DFT results

Q: What does r2SCAN give for InSbO4 (P21/c)?
A: The nearest-neighbour Sb–O distance is 1.95 Å and the nearest-neighbour In–O distance is 2.13 Å.

Task: estimate the r2SCAN+rVV10 result for tetragonal Sr2SbCl (No. 141).
Answer: nearest-neighbour Sr–Sb distance 3.22 Å and nearest-neighbour Sr–Cl distance 3.23 Å

Q: What does r2SCAN+U+rVV10 give for trigonal NiTcI6 (No. 162)?
A: The nearest-neighbour Tc–I distance is 2.73 Å and the nearest-neighbour Ni–I distance is 2.75 Å.

Q: What does r2SCAN give for rhombohedral La3Rh7Pd2 (No. 166)?
A: The nearest-neighbour spacing d(Rh–Rh) is 2.66 Å, the nearest-neighbour Rh–Pd distance is 2.69 Å, the nearest-neighbour La–Rh distance is 3.05 Å and the nearest-neighbour La–Pd distance is 3.08 Å.

Q: What does r2SCAN give for V3W3Mo (P-1)?
A: The nearest-neighbour V–Mo distance is 2.63 Å, the nearest-neighbour V–W distance is 2.64 Å and the nearest-neighbour spacing d(W–W) is 2.66 Å.

Q: What does r2SCAN+U+rVV10 give for orthorhombic Rb2VCl5 (No. 42)?
A: The nearest-neighbour V–Cl distance is 2.21 Å and the nearest-neighbour Rb–Cl distance is 3.32 Å.

Q: What does r2SCAN give for monoclinic Sc2Pd3Au2 (No. 12)?
A: The nearest-neighbour Sc–Pd distance is 2.75 Å and the nearest-neighbour Pd–Au distance is 2.84 Å.

Q: What does r2SCAN give for hexagonal Sc4CuAuC2 (No. 187)?
A: The nearest-neighbour Sc–C distance is 2.28 Å, the nearest-neighbour Sc–Cu distance is 2.78 Å and the nearest-neighbour Sc–Au distance is 2.91 Å.

Task: estimate the r2SCAN result for rhombohedral CrSbS2 (No. 166).
Answer: nearest-neighbour Cr–S distance 2.39 Å and nearest-neighbour Sb–S distance 2.72 Å

Q: What does r2SCAN+rVV10 give for orthorhombic ordered K0.5Li0.5Br (No. 63)?
A: The nearest-neighbour Li–Br distance is 2.50 Å and the nearest-neighbour K–Br distance is 3.27 Å.

Task: estimate the r2SCAN result for Ca2La4Ti5O18 (R-3m).
Answer: nearest-neighbour Ti–O distance 1.85 Å, nearest-neighbour La–O distance 2.51 Å and nearest-neighbour Ca–O distance 2.64 Å

Task: estimate the r2SCAN+rVV10 result for C8H8N2 (P212121).
Answer: nearest-neighbour H–N distance 1.03 Å, nearest-neighbour C–H distance 1.08 Å, nearest-neighbour C–N distance 1.32 Å and nearest-neighbour spacing d(C–C) 1.38 Å